PET-MAD-S 1.6 (machine-learned potential) predicts that the (10-10) surface of Sc3IrGa5 (space group P-62m) (11.4 Å film) has a surface energy of 1.6 J/m2.